Simulation summary

HSE06 run on InGaZnO4 (space group P2/m), W–vacancy defect pair (W_In–V_In), Ga and Zn ordered in rows, charge +2, spin 1, on the In site with 6 O at a mean 2.19 Å and the In site with 6 O at a mean 2.19 Å, about C2 symmetry, nucleus: O with 2 Ga at 1.90 Å and 1 Zn at 1.99 Å, 2.85 Å from the atom with the most spin, mean of 2 alike finished: principal ¹⁷O hyperfine value (smallest in size) = 0.48 MHz, principal ¹⁷O hyperfine value (middle in size) = 0.52 MHz, principal ¹⁷O hyperfine value (largest in size) = -6.68 MHz, core-polarization part of the isotropic ¹⁷O hyperfine coupling = 1.87 MHz
HSE06 run on m-HfO2, Hf vacancy (V_Hf), charge -1, spin 1/2, about C1 symmetry, nucleus: O with 3 Hf at 2.06 to 2.09 Å, 2.89 Å from the atom with the most spin (remark: the state is in doubt) finished: principal ¹⁷O hyperfine value (smallest in size) = -1.12 MHz, principal ¹⁷O hyperfine value (middle in size) = -1.16 MHz, principal ¹⁷O hyperfine value (largest in size) = -8.63 MHz, core-polarization part of the isotropic ¹⁷O hyperfine coupling = 1.83 MHz
HSE06 run on alpha-quartz SiO2 (space group P3221), C–N defect pair (C_Si–N_O), charge 0, spin 1/2, about C1 symmetry, nucleus: O with 1 C at 1.39 Å and 1 Si at 1.64 Å, 2.29 Å from the atom with the most spin finished: principal ¹⁷O hyperfine value (smallest in size) = 3.55 MHz, principal ¹⁷O hyperfine value (middle in size) = 4.11 MHz, principal ¹⁷O hyperfine value (largest in size) = -15.8 MHz, core-polarization part of the isotropic ¹⁷O hyperfine coupling = 5.00 MHz
HSE06 run on α-Al2O3 (space group R-3c), interstitial Cu atom (Cu_i), charge 0, spin 1/2, about C1 symmetry, nucleus: O with 4 Al at 1.85 to 2.02 Å, 1.85 Å from the atom with the most spin (remark: this charge is never the stable one) finished: principal ¹⁷O hyperfine value (smallest in size) = -26.6 MHz, principal ¹⁷O hyperfine value (middle in size) = -26.7 MHz, principal ¹⁷O hyperfine value (largest in size) = -32.9 MHz, core-polarization part of the isotropic ¹⁷O hyperfine coupling = 0.91 MHz